DFT results

formula & space group & case & theory & remark & result \\
\hline
low-density amorphous InGaZnO4 (5.24 g/cm³) & - & hydroxyl's O at interstitial H (charge +1) & r²SCAN with a full core hole & such values missed their lab check; a learned potential made the glass; some sites aren't minima in HSE06; some sites include a lasting rearrangement of the glass & normalized first moment of the O K-edge XAS (528 to 548 eV, 1 eV broadening, aligned to the measured ZnO peak), averaged across the 5 sites with bonds to 1 In and 1 Ga 539.49 eV; spectral center of mass of the oxygen K-edge XAS within 528–548 eV, after 1 eV broadening and alignment to the measured ZnO peak, mean over the 3 oxygen sites whose bonded neighbors are 1 indium, 1 gallium and 1 zinc 539.32 eV; center of gravity of the O K-edge absorption from 528 to 548 eV (mean of the 3 sites coordinated to 3 Zn, 1 eV broadening, energy scale calibrated to the measured ZnO peak) 539.27 eV; shift in the O K-edge absorption threshold from that of the same atom with no defect, average of 36 sites 1.97 eV; edge-onset shift ΔE in the O K-edge absorption spectrum versus the same atom in the defect-free host, lowest of 36 sites 1.29 eV \\
the reaction TiF4* → TiF3* + F* on Al-terminated γ-TiAl(110) precovered with 8.8 CH3 per nm² & - & 1.37 nm² cell & rev-vdW-DF2 & this method missed its lab check on clean surfaces' barriers; the layer has a lower arrangement that the search missed; the barrier may be too high, as the path starts above the reactants' lowest state; the surface itself rearranges; the layer rearranges into a higher form than its reference, and a lower one may exist; the search may have missed a lower arrangement of the layer; may include a further rebuilding of the surface; the layer is metastable; any barrier to entering the layer is left out & apparent activation energy relative to the gas-phase reactant -0.41 eV \\
amorphous MgAl2O4 & - & one H2O molecule & r²SCAN on r²SCAN+rVV10 geometries & not checked against measurements; a learned potential made the glass; for the intact gas, which may also react with the glass; may be too low, as a cell with no path isn't counted; in some cells the gas reacts beyond the saddle & overall permeation barrier along the optimal minimum-energy path (MEP) through the glass, referenced to the isolated gas species (2-cell median) 2.40 eV; diffusion energy barrier ΔE_diff (top of the easiest pathway through the glass, with the lowest-energy site as zero), median value for 2 cells 2.55 eV \\
Langmuir–Hinshelwood step NH3* + Cl* → NH2* + HCl* on the (211) surface of Rh precovered with 5.6 Cl per nm² & - & 1.07 nm² cell & optB88-vdW//rev-vdW-DF2 & the same calculation in rev-vdW-DF2 missed its lab check on clean surfaces' barriers; the layer rearranges into a higher form than its reference, and a lower one may exist; the clean surface's value is doubtful & ΔEa,app (covered − clean), with gas-phase reference states 0.50 eV \\
Al3Ti (titanium trialuminide) & I4/mmm, No. 139 & freestanding 1.13-nm-thick (101)-oriented thin film, D022 structure, 13 atomic layers, both faces Al-terminated and cut 0.87 Å above the next Al layer & PBEsol on rescaled r²SCAN geometries & - & density of states at the Fermi level 0.401 states/(eV atom) \\
H/Ge(001)-(2×1) & - & reaction Si3H8(g) + H* → Si2H5* + SiH4(g) (exchange with a surface group; the molecule's Si atom gives one of its own H atoms to the leaving group, and takes the surface's) at a surface Sn atom next to Ge, 2.56 nm² cell & r²SCAN+rVV10 & not checked against measurements; a lower path may exist & barrier height referenced to the adsorbed state 1.75 eV; ΔE‡ measured from the infinitely separated reactants 1.30 eV; energy barrier of the reverse surface reaction, from adsorbed products 2.06 eV; effective energy barrier including the desorption step (largest climb from any state to any later state) 1.75 eV \\
H diffusing outward at the Ni(100) surface in the ferromagnetic state & - & 1.8 H atoms/nm², from its most stable site 2.15 to 4.3 Å deep to that up to 2.15 Å deep, no tunneling & BEEF-vdW + harmonic transition-state theory on rescaled rev-vdW-DF2 geometries and vibrations & the same calculation in rev-vdW-DF2 missed its lab check & log₁₀ rate constant (s⁻¹) at 200 °C 7.9; log₁₀ rate constant (s⁻¹) at 300 °C 8.8; log₁₀ rate constant (s⁻¹) at 400 °C 9.4 \\
a single Ga adatom on monolayer MoTe2 & - & - & PBEsol & the same calculation in r2SCAN+rVV10 missed its lab check on metal adatoms & E_ads (vs. isolated atom, negative = bound) -1.462 eV \\
wurtzite aluminium nitride & - & Cr at the Al position (Cr_Al), charge 0, spin 3/2, about Cs symmetry, nucleus: N with 3 Al at 1.89 Å and 1 Cr at 1.97 Å, 1.97 Å from the atom with the most spin & HSE06 & - & ¹⁴N Fermi contact hyperfine constant -3.13 MHz; ¹⁴N dipolar HFCC A_dip (A∥ = A_iso + 2A_dip) -0.85 MHz; ¹⁴N NQCC 0.69 MHz; η 0.31; N↑ − N↓ in the atom's Voronoi cell 0.009 electrons; integrated s spin density inside the atomic PAW sphere -0.004 electrons \\
SiO2 on the polar planes of SiC (4H polytype) & - & C atom (bonded to 1 C at 1.69 Å and 3 Si at 1.91 to 1.96 Å; bonded to the added C; 6.4 Å into the 4H-SiC from the interface at the Si face (0001) of 4H-SiC) at C on Si's site (charge 0; 5.8 Å into the 4H-SiC from the interface at the Si face (0001) of 4H-SiC) in a stack & PBEsol ΔSCF on HSE06 geometries & atoms' shifts narrowly missed their lab check; one small model of the interface & C 1s BE shift vs. the same atom without the defect 0.61 eV; contribution of initial-state effects to the carbon 1s XPS shift compared with the same atom without the defect 0.74 eV; final-state (screening) contribution to the C 1s binding energy shift relative to the same atom in the defect-free structure -0.13 eV \\
polar orthorhombic (Pca21) Hf0.5Zr0.5O2 with La on 6.25% of the cation sites and W on 3.12% of the cation sites & - & stress-free, one quasi-random Zr15Hf14La2WO64 cell, uniform polarization reversal with oxygen crossing the cation planes, through Pbcm & r²SCAN+rVV10 & - & volume per cation at the transition state 33.47 Å3; calculated band gap (at the transition state) 2.86 eV \\
sulfur interstitial in the subsurface region of PtSi(011) (Si-terminated) & - & axes b < a < c, 1.3 S atoms/nm², most stable site 2.37 to 4.73 Å deep & r²SCAN+rVV10 on rescaled rev-vdW-DF2 geometries & the same calculation in rev-vdW-DF2 missed its lab check on pure metals; metastable, as a structure with a displaced host atom lies lower & reaction energy for H2S(g) → S(absorbed) + H2(g) (negative if exothermic) 3.73 eV; energy referenced to sulfur adsorbed on the surface 4.76 eV \\
Pd2Si (dipalladium silicide) & P-62m, No. 189 & Mn hopping between interstitial positions & r²SCAN & - & QTAIM (Bader) net atomic charge of Mn at the saddle point 0.89 e; Mn magnetic moment at the saddle point 4.14 μ_B; relaxation volume at the saddle point 30.0 Å3; shortest Mn-Pd interatomic distance at the saddle point 2.45 angstrom; shortest Mn-Si interatomic distance at the saddle point 2.57 angstrom \\
fluorinated (111) facet of bixbyite-phase Y2O3 with 3.1 bridge-bonded F per nm² & - & etch step *YF2 + *O + HF(g) + HF(g) → *YF2-F + *O-H + HF(g) (HF splitting its H-F bond over YF2 and O, with a second HF as the proton's relay), 1.94 nm² cell & RPBE//r²SCAN+rVV10 & not checked against measurements & net energy change from isolated reactants to isolated products -1.13 eV; reaction energy from separated reactants to separated products at the most favorable site found -1.11 eV \\
solid Ga2(CH2SiMe3)4(dmae)2 (CH2SiMe3 has SMILES C[Si](C)(C)[CH2-]) & - & molecular crystal, space group C2/c, 2 formula units per primitive cell, hypothetical packing copied from the In analogue & rev-vdW-DF2 & - & calculated density 1.222 g/cm³; lattice parameter along the unique axis 17.447 angstrom \\
otherwise hydrogen-covered silicon (110) face & - & band of the symmetric C-H stretch of CH3 bonded to Si (one mode per cell) at the reacting site after the step SiH3CH3(g) → SiH3* + CH3* (at two bonded surface atoms (bare Si and bare Si)), 1.3 nm² cell & PBEsol & the product may have lower forms & wave number (harmonic) 2939 cm^-1 \\
aqueous cleavage of the Sn-O bond of Sn(CH3)(OH)2-OSn(OH)2CH3 (a cluster model of a tin-oxo resist) by two HF & - & 3 further explicit waters, etchant at 1 mol/L, its parts already together, a path on which the metal first binds the new group & ωB97M-V/SMD//B3LYP-D4 & this method missed its lab check; the metal has fewer neighbors than in many solids, so may react far more easily than its film; the metal may hold too few waters; ωB97M-V's barriers on metals are below measured ones; forms with a further bridge, which can be much lower, were left out & gas-phase electronic energy component of the Gibbs free energy of activation at 25 °C -32.4 kJ/mol; implicit-solvent correction to the activation free energy at 25 °C 62.4 kJ/mol; vibrational zero-point term in the activation Gibbs energy at T = 25 °C 3.6 kJ/mol; thermal enthalpy contribution to ΔG‡ at 25 °C -2.8 kJ/mol; entropic barrier −TΔS‡ at 25 °C 5.2 kJ/mol \\
zinc-blende GaP & F-43m & Pd migration by the interstitial mechanism, path: the lowest for long-range travel, charge 0 & HSE06 & not checked against measurements & migration energy ΔEm 0.40 eV; migration volume (positive if pressure raises the barrier) 2.7 Å3; rate of change of the diffusion barrier with equibiaxial tensile strain in the (001) plane, lowest value over orientations -19 meV/%; biaxial strain sensitivity of the activation energy for migration, (001) plane, tension positive, signed maximum over orientations -13 meV/%; minimum strain derivative of the migration barrier over orientations, uniaxial stress along [110] (tensile strain positive) -21 meV/%; (∂Em/∂ε)_max over orientations, uniaxial stress along [110], tension positive 8 meV/% \\
aqueous conversion of [Fe(C2O4)(OH)(H2O)3]⁻ (octahedral, quintet, ligand bound by 2 carboxyl O) to [Fe(C2O4)(OH)(H2O)2]⁻ (trigonal bipyramidal, quintet, ligand bound by 2 carboxyl O) & - & balanced by liquid water; ligand, in any protonation state: oxalate & LC-ωPBE-D3(BJ)/SMD//B3LYP-D4 with no outer waters & not checked against measurements & standard free energy change ΔG° at 25 °C -8.6 kJ/mol \\
amorphous multicomponent oxide with In, Ga and Zn cations in a mole ratio of 2:1:2 & - & Ga atom (bonded to 5 O; 3.45 Å from the defect) at interstitial H (charge +1; as a hydroxyl; nearest metals Zn at 2.5 Å, Zn at 2.5 Å, Ga at 2.5 Å, In at 2.7 Å and In at 3.2 Å) & HSE06 on r²SCAN geometries & such values missed their lab check; a learned potential made the glass; the sign means little, as η is near 1 & ⁷¹Ga quadrupole coupling C_Q (eQV_zz/h) -9.1 MHz \\
amorphous Ga-Zn oxide (Ga:Zn = 1:2) & - & Zn atom (bonded to 4 O; 3.58 Å from the defect) at an O vacancy (charge +2; the missing O was bonded to 2 Ga and 1 Zn; nearest metals Zn at 2.8 Å, Ga at 2.9 Å, Ga at 3.0 Å, Zn at 3.0 Å and Ga at 3.3 Å) & r²SCAN & not checked against measurements; a learned potential made the glass; includes a lasting rearrangement of the glass; without the cell's charged background, about 0.2 eV higher per unit of positive charge; with the core hole its sign may differ & initial-state Zn 1s core-level shift (CLS) from the mean Zn binding energy in the defect-free film 0.36 eV; Zn 1s BE shift (initial state only, same atom, defective minus pristine) -0.19 eV \\
amorphous oxide of In and Ga in the atomic ratio 2:1 & - & O atom (of a hydroxyl; neighbours In at 2.09 Å (which has 4 O), In at 2.35 Å (7 O), In at 2.53 Å (6 O); H at 0.974 Å; 0.97 Å from the defect) at interstitial H (charge -1; as a hydroxyl; nearest metals Ga at 2.3 Å, In at 2.4 Å, In at 2.5 Å, In at 2.7 Å and In at 2.8 Å) & LAK on r²SCAN geometries & such values missed their lab check; a learned potential made the glass; it may ionize in a larger cell; metals trap two of the electrons, and in HSE06 such forms are almost never as stable as charge +1; the sign means little, as η is near 1 & ¹⁷O quadrupolar coupling constant C_Q -3.97 MHz; quadrupole asymmetry parameter η 0.75 \\
H3O⁺-assisted aqueous hydrolysis of the Sn-O bond in the Sn silicate cluster SnF3-OSi(OH)3 & - & 3 further explicit waters, etchant at 1 mol/L, hydrolysis & ωB97M-V/C-PCM//B3LYP-D4 & this method missed its lab check; the metal has fewer neighbors than in many solids, so may react far more easily than its film; the metal may hold too few waters; ωB97M-V's barriers on metals are below measured ones; forms with a further bridge, which can be much lower, were left out & free energy of activation ΔG_act (25 °C, max. rise from reactants or any prior minimum) 41.6 kJ/mol; log10 of the Eyring rate constant per bond (s⁻¹) at 25 °C and 1 M etchant 5.5 \\
bare ruthenium (0001) substrate & - & band of the antisymmetric Ti-Cl stretch of Cl bonded to Ru and Ti (one mode per cell) at the reacting site before the step TiCl3* → TiCl2* + Cl* (earlier: TiCl4 dissociates at its bond to Cl), 1.0 nm² cell & PBEsol & such values missed their lab check in r2SCAN+rVV10 & wave number (harmonic) 349 cm^-1 \\
amorphous multicomponent oxide with In, Ga and Zn cations in a mole ratio of 1:4:1 & - & O atom (bonded to 3 Ga and 1 Zn; to 3 Ga without the defect; 3.18 Å from the defect) at an O vacancy holding one H (charge +1; as H on metal; the missing O was bonded to 1 In, 1 Ga and 1 Zn; nearest metals Ga at 1.9 Å, In at 2.1 Å, Zn at 2.2 Å, Ga at 3.5 Å and Zn at 3.6 Å) & r²SCAN & such values missed their lab check; a learned potential made the glass; the sign means little, as η is near 1 & ¹⁷O quadrupolar coupling constant C_Q -2.03 MHz; quadrupole asymmetry parameter η 0.98 \\
CoSi2 (cobalt disilicide) & Fm-3m, No. 225 & vacancy-assisted Rh migration, on Co's site, paired with a vacancy of Co & r²SCAN & this method missed its lab check; an upper bound & extrinsic diffusion activation energy (fixed vacancy concentration) 2.45 eV \\
amorphous In-Ga-Zn oxide (In:Ga:Zn = 1:3:6) & - & O atom (bonded to 1 Ga and 2 Zn at 1.82 to 2.03 Å), defect-free, quenched sample 8 & r²SCAN with semicore states & such values missed their lab check; a learned potential made the glass & ¹⁷O quadrupolar coupling constant C_Q -4.54 MHz \\
Pt (platinum) & Fm-3m, No. 225 & S substituting for Pt at an intrinsic stacking fault (ISF) on (111) & RPBE on r²SCAN geometries & not checked against measurements; a lower structure may be missing & E_seg at the site nearest the fault plane, negative for binding -0.217 eV \\
interstitial O in the near-interface region of the SiO2/GaN(1-100) system & - & 0.7 Å into the amorphous SiO2 from interface 1, bonded to 2 Ga + 1 Si at charge +2, bonded to 1 Ga + 1 Si at charge -2 & HISS & one site in one model; shallow levels aren't counted; includes a wider rearrangement of the stack; the defect moves or rebonds away from this site & most stable defect charge state with the Fermi energy at the valence-band maximum of GaN 2 e; q(EF = E_CBM), GaN -2 e \\
gas-phase ligand-exchange reaction TaH3Br2 + AlH3 → TaH4Br + AlH2Br & - & - & collision-limit rate theory on PBE0-D3(BJ)//ωB97X-D3(BJ) & not checked against measurements; no saddle was found, and the real rate may be far lower; the pair may be trapped as a complex & decadic logarithm of an upper limit on the reaction rate constant in cm³ per molecule per second at 100 °C in the high-pressure limit -15.0; decadic logarithm of an upper limit on the reaction rate constant in cm³ per molecule per second at 200 °C in the high-pressure limit -13.5; decadic logarithm of an upper limit on the reaction rate constant in cm³ per molecule per second at 300 °C in the high-pressure limit -12.6; decadic logarithm of an upper limit on the reaction rate constant in cm³ per molecule per second at 400 °C in the high-pressure limit -11.9 \\
amorphous oxide of In and Zn in the atomic ratio 2:1 & - & O atom (bonded to 2 In and 2 Zn; 2.67 Å from the defect) at an O vacancy holding one H (charge +1; as H on metal; the missing O was bonded to 4 In; nearest metals In at 1.9 Å, In at 2.1 Å, In at 2.4 Å, In at 2.6 Å and In at 3.3 Å) & LAK on r²SCAN geometries & such values missed their lab check; a learned potential made the glass; the sign means little, as η is near 1 & ¹⁷O quadrupolar coupling constant C_Q 3.01 MHz \\
rock-salt lead monoselenide & - & Mo at the Pb position (Mo_Pb) & r²SCAN+rVV10 & - & distance between Mo and its nearest neighbor Se in the +2 charge state 2.66 angstrom; Δr(Mo) from the lattice site, q = +2 0.01 angstrom; distance between Mo and its nearest neighbor Se in the +1 charge state 2.69 angstrom; Δr(Mo) from the lattice site, q = +1 0.02 angstrom \\